| crystal | symmetry | method | magnetic moment per atom [μB per atom] |
|---|---|---|---|
| perovskite BaS₃U | - | r2SCAN | 0.40 |
| CoCuO₃ | P1, No. 1 | r²SCAN+U | 0.20 |